We ran GW (G0W0 from PBEsol) on trigonal calcium zinc oxide CaZnO2 (No. 156) (-4.5% biaxial strain in the (11-20) plane) and found that its calculated bandgap is 3.1 eV.
We ran HSE06@PBE on w-BN and found that its calculated bandgap is 6.6 eV. In the lab, BN (phase not stated) shows a band gap of 6.4 eV (300 K, indirect).
We ran DFT-PBE on triclinic InGaAl2S5O (No. 1) (-1.5% biaxial strain in the (001) plane) and found that its calculated bandgap is 1.5 eV.
When trigonal titanium cobalt nickel silicide TiCoNiSi6 (No. 156) (-2% uniaxial strain along [1-100]) is calculated with DFT-PBEsol, the calculated bandgap is 0.0 eV.
We ran rev-vdW-DF2 on orthorhombic CdSnSbBi (No. 25) (-3% biaxial strain in the (100) plane) and found that its calculated bandgap is 0.0 eV.
When trigonal mercury zinc selenide HgZnSe2 (No. 156) is calculated with DFT-HSE06, the calculated bandgap is 0.8 eV.
We ran AM05 on monoclinic indium gold antimonide InAuSb2 (No. 12) and found that its calculated bandgap is 0.0 eV.
When AgAlCl4 (P-42c) is calculated with PBEsol0, the calculated bandgap is 5.7 eV.
We ran rSCAN on tetragonal zirconium tin hafnium oxide ZrSn2HfO8 (No. 82) and found that its calculated bandgap is 3.6 eV.
When cubic HfOS (No. 198) is calculated with HSE06@PBE, the calculated bandgap is 4.1 eV.
We ran DFT-PBEsol on alumotantite (AlTaO4) (+0.5% biaxial strain in the (001) plane) and found that its calculated bandgap is 3.3 eV.
We ran TPSS on rhombohedral TaWCN (No. 160) and found that its calculated bandgap is 0.0 eV.
When tetragonal lithium aluminum hydride LiAlH4 (No. 88) is calculated with PBEsol+D3(BJ), the calculated bandgap is 3.4 eV.
We ran DFT-PBEsol on tetragonal zinc tin selenide Zn4SnSe5 (No. 139) and found that its calculated bandgap is 0.0 eV.
When monoclinic indium aluminum oxide InAl3O6 (No. 8) is calculated with PW91, the calculated bandgap is 3.4 eV.
We ran GFN1-xTB (tight binding) on graphite (C) (No. 194) (+3% biaxial strain in the (0001) plane, other dimensions held) and found that its calculated bandgap is 0.0 eV. Experimentally, unstrained C (graphite, P63/mmc) has a band gap of 0.0 eV (0 K).
We ran HSE06@PBE on PbSi4C7 (P-6) (+1.5% uniaxial strain along [1-100], other dimensions held) and found that its calculated bandgap is 0.7 eV.
We ran DFT-r2SCAN on MoGe2 (Pnma) (+3.6% uniaxial strain along [100]) and found that its calculated bandgap is 0.0 eV. When unstrained MoGe2 (phase not stated) is measured, the band gap is 0 eV (metallic, no gap).
When a two-dimensional (2D) nanosheet of GaGe2SbS5 is calculated with DFT-HSE06, the calculated bandgap is 1.0 eV.
When trigonal Sc2CS (No. 156) is calculated with PBE0, the calculated bandgap is 2.8 eV.
We ran HSE06@PBE on cubic sodium iodide NaI (No. 225) (-1.2% biaxial strain in the (001) plane) and found that its calculated bandgap is 4.7 eV. Experimentally, unstrained NaI (Fm-3m) has a band gap of 5.96 eV (from Wannier series limit, n=1 and 2 lines, optical exciton series).
We ran DFT-PBEsol on rhombohedral MgCdGeSiO6 (No. 146) and found that its calculated bandgap is 3.1 eV.
We ran DFT-PBE on NaCu3F7 (C2/c) (-3% biaxial strain in the (010) plane) (remark: doubtful) and found that its calculated bandgap is 0.4 eV.
When monoclinic europium strontium oxide EuSrO2 (No. 10) is calculated with DFT-r2SCAN, the calculated bandgap is 0.0 eV.